Crystal, Symmetry, Case, Functional, Remark, Result
orthorhombic MnNi5, Cmmm, -, r2SCAN+rVV10, -, density of electronic states g(E) within roughly 0.2 eV on either side of the Fermi level 0.656 states/eV per atom; spin polarization near the Fermi level -54.96 %; maximum local spin moment 3.590 μB
tetragonal Ti3WRu4, P4/mmm, -, optB88-vdW, -, density of electronic states g(E) within roughly 0.2 eV on either side of the Fermi level 0.624 states/eV per atom
tetragonal CoCuSn2, I-4m2, -, PBEsol, -, density of electronic states g(E) within roughly 0.2 eV on either side of the Fermi level 0.639 states/eV per atom; mean Fermi speed 4.017 10⁵ m/s; spin polarization near the Fermi level -23.73 %; maximum local spin moment 0.827 μB
tetragonal BaMgAl3, I-4m2, "uniaxial ε_[100] = +2%, ε_⊥ = 0", PBEsol+D3(BJ), -, density of electronic states g(E) within roughly 0.2 eV on either side of the Fermi level 0.356 states/eV per atom; strain-induced change in total energy 2.714 meV per atom; uniaxial normal stress (compression negative) 1.767 GPa
TaNb, P21/m, -, HSEsol, -, density of electronic states g(E) within roughly 0.2 eV on either side of the Fermi level 1.048 states/eV per atom; mean Fermi speed 4.659 10⁵ m/s
orthorhombic ZrPtAg2, Cmcm, -, HISS, -, density of electronic states g(E) within roughly 0.2 eV on either side of the Fermi level 0.412 states/eV per atom
rhombohedral Li2MoBr6, R-3, -, r2SCAN, -, density of electronic states g(E) within roughly 0.2 eV on either side of the Fermi level 0.492 states/eV per atom; spin polarization near the Fermi level 100 %; maximum local spin moment 1.734 μB
orthorhombic Ta7W, Cmmm, -, r2SCAN, -, density of electronic states g(E) within roughly 0.2 eV on either side of the Fermi level 1.146 states/eV per atom
WPtAu, P4/nmm, -, HISS, -, density of electronic states g(E) within roughly 0.2 eV on either side of the Fermi level 0.332 states/eV per atom
tetragonal NiPt5Fe2, I4/mmm, (001)-plane biaxial strain: -2.4%, LDA, -, density of electronic states g(E) within roughly 0.2 eV on either side of the Fermi level 1.226 states/eV per atom; spin polarization near the Fermi level -56.80 %; maximum local spin moment 2.987 μB
Heusler Co2MnSb, Fm-3m, -, PBEsol, -, density of electronic states g(E) within roughly 0.2 eV on either side of the Fermi level 0.730 states/eV per atom; mean Fermi speed 2.723 10⁵ m/s; spin polarization near the Fermi level -40.41 %; maximum local spin moment 3.439 μB
A15 V3Sb, -, -, HSE12s, -, density of electronic states g(E) within roughly 0.2 eV on either side of the Fermi level 0.294 states/eV per atom
Ag3BiSe4, P-43m, -, OFR2, -, density of electronic states g(E) within roughly 0.2 eV on either side of the Fermi level 0.611 states/eV per atom
Ti2Zr3WC3, P3m1, on the lattice of Ti2Ta3WC3, r2SCAN, -, density of electronic states g(E) within roughly 0.2 eV on either side of the Fermi level 0.779 states/eV per atom
Fe2CuAl3, P4/mmm, +1.5% uniaxial strain along [110], WC, -, density of electronic states g(E) within roughly 0.2 eV on either side of the Fermi level 0.813 states/eV per atom; spin polarization near the Fermi level -17.83 %; maximum local spin moment 0.111 μB
cubic tungsten mononitride, Pm-3m, "biaxially strained by +2% in the (001) plane, cell otherwise fixed", PBEsol, -, density of electronic states g(E) within roughly 0.2 eV on either side of the Fermi level 0.301 states/eV per atom; free-carrier plasma energy averaged over all directions 5.379 eV; Drude ħω_p (ab-plane component) 5.380 eV; c-axis Drude plasma frequency 5.378 eV; (ρλ)_avg over directions 11.44 10⁻¹⁶ Ω m²; basal-plane ρλ 11.50 10⁻¹⁶ Ω m²
tetragonal BaAgC2, P4/mmm, -, HSE12s+SOC, -, density of electronic states g(E) within roughly 0.2 eV on either side of the Fermi level 0.949 states/eV per atom
rhombohedral LiY4Zn2Al, R-3m, -, r2SCAN+D3(BJ), -, density of electronic states g(E) within roughly 0.2 eV on either side of the Fermi level 0.933 states/eV per atom
tetragonal K2WOCl5, I4mm, -, r2SCAN, -, density of electronic states g(E) within roughly 0.2 eV on either side of the Fermi level 0.421 states/eV per atom
Ta3V2W, Cmmm, -, optB88-vdW, -, density of electronic states g(E) within roughly 0.2 eV on either side of the Fermi level 1.342 states/eV per atom
trigonal Ba2Rh, P-3m1, -, TPSS, -, density of electronic states g(E) within roughly 0.2 eV on either side of the Fermi level 0.692 states/eV per atom; mean Fermi speed 4.310 10⁵ m/s
orthorhombic ordered MgNi2As0.5P1.5, Amm2, shear strain of +3.6% between the [100] and [001] directions, PBEsol, -, density of electronic states g(E) within roughly 0.2 eV on either side of the Fermi level 0.427 states/eV per atom; strain-induced change in total energy 1.700 meV per atom; shear stress component 1.123 GPa
tetragonal Zr5NbAu2, P-4m2, -, PBEsol, -, density of electronic states g(E) within roughly 0.2 eV on either side of the Fermi level 0.900 states/eV per atom; modulus of rigidity (Hill average) 67.13 GPa; modulus of elasticity (Hill average) 173.8 GPa; stiffness matrix element C11 262.0 GPa; stiffness matrix element C12 73.61 GPa; stiffness matrix element C13 80.29 GPa
tetragonal LaZn3Al, I4mm, -, WC, -, density of electronic states g(E) within roughly 0.2 eV on either side of the Fermi level 0.442 states/eV per atom
orthorhombic W2MnCr3, Amm2, -, AM05, -, density of electronic states g(E) within roughly 0.2 eV on either side of the Fermi level 0.976 states/eV per atom
cubic RhCu7, Fm-3m, -, HSE06, -, density of electronic states g(E) within roughly 0.2 eV on either side of the Fermi level 0.300 states/eV per atom; modulus of rigidity (Hill average) 47.38 GPa; modulus of elasticity (Hill average) 128.2 GPa; stiffness matrix element C11 176.6 GPa; stiffness matrix element C12 129.2 GPa; stiffness matrix element C44 75.12 GPa
tetragonal Pd2PtSn, P4/mmm, (001)-plane biaxial strain: -3%, vdW-DF2, "doubtful: the average over energy may be far from the value at the Fermi level itself, and can even change the other way", density of electronic states g(E) within roughly 0.2 eV on either side of the Fermi level 0.254 states/eV per atom
monoclinic Al4N2PSb, Pm, uniaxial [001] strain of +1.5%, PBEsol, -, density of electronic states g(E) within roughly 0.2 eV on either side of the Fermi level 0.128 states/eV per atom; strain-induced change in total energy 1.337 meV per atom; uniaxial normal stress (compression negative) 1.701 GPa
monoclinic BaPd2Sn2, C2/m, uniaxial [100] strain of +0.8%, optB88-vdW, -, density of electronic states g(E) within roughly 0.2 eV on either side of the Fermi level 0.544 states/eV per atom
Ru3Al5, P4mm, -, MS-B86bl, -, density of electronic states g(E) within roughly 0.2 eV on either side of the Fermi level 0.573 states/eV per atom
tetragonal TaZnAl, P4/nmm, lattice fixed to that of TaAuAl, r2SCAN+SOC, -, density of electronic states g(E) within roughly 0.2 eV on either side of the Fermi level 0.455 states/eV per atom
Sr3GeO, Pm-3m, on the lattice of Ca3GeO, HSE06, -, density of electronic states g(E) within roughly 0.2 eV on either side of the Fermi level 0.017 states/eV per atom